Computed values

Si(111), with one H on each top Si atom, etch step (*Si)SiH(OH)2 + HF(g) → *SiH + SiHF(OH)2(g) (HF breaking the last Si-Si back bond), 1.15 nm² cell by HSE06-D3(BJ)//r2SCAN+rVV10 with a ωB97M-V cluster correction (remark: r2SCAN+rVV10 missed its lab check on barriers) → activation barrier (from the adsorbed state) 1.69 eV, transition-state energy (relative to the separated reactants) 1.27 eV, reverse barrier (from the adsorbed products) 2.89 eV
dehydrated surface of amorphous SiO2 bearing strained, exposed Si centers and 1.4 free OH groups per square nanometer, reaction aniline → NHPh* + H* (by N-H scission, opening one of the surface's Si-O bonds), 1.45 nm² cell by r2SCAN+rVV10 (remark: this method missed its lab check on barriers; one patch of a glass that a learned potential made; the slab has a lower form) → activation barrier (from the adsorbed state) 0.67 eV, transition-state energy (relative to the separated reactants) -1.11 eV
clean Si0.5Ge0.5(001)-(2×1) surface of a layer commensurate with the silicon lattice (−2.0% in-plane strain), reaction GeH4(g) → GeH3* + H* (dissociative adsorption) at the two atoms of one dimer (bare Ge and bare Ge), 2.36 nm² cell by RPBE//r2SCAN+rVV10 (remark: r2SCAN+rVV10 missed its lab check on barriers; one random arrangement of the alloy) → activation barrier (from the adsorbed state) 0.76 eV, transition-state energy (relative to the separated reactants) 0.82 eV, reverse barrier 1.74 eV, overall barrier (largest rise from any state to a later one) 0.82 eV
amorphous Si3N4 with 4.3 NH2 and 4.3 NH per nm², reaction N-H* + HfCp2Cl2 → N-Hf(C5H5)2Cl* + HCl (HfCp2Cl2 = dichlorobis(cyclopentadienyl)hafnium), 1.16 nm² cell by rev-vdW-DF2//r2SCAN+rVV10 (remark: r2SCAN+rVV10 missed its lab check on barriers; its edge-sharing tetrahedra may be unusually reactive; one patch of a glass that a learned potential made; the adsorbed and transition states count from slightly different forms of the surface; the slab has a lower form) → activation barrier (from the adsorbed state) 0.91 eV
Ge(100)-(2×1):Br with one Br per dimer atom, etch step (*Ge)2(*GeBr)GeBr + HBr(g) → (*Ge)(*GeBr)GeBr2 + *GeH (HBr breaking the Ge-Ge back bond), 1.28 nm² cell by rev-vdW-DF2//r2SCAN+rVV10 (remark: r2SCAN+rVV10 missed its lab check on barriers; a higher saddle may lie on the way; a lower path may exist) → activation barrier (from the adsorbed state) 1.55 eV, transition-state energy (relative to the separated reactants) 1.35 eV, reverse barrier 0.95 eV, overall barrier (largest rise from any state to a later one) 1.55 eV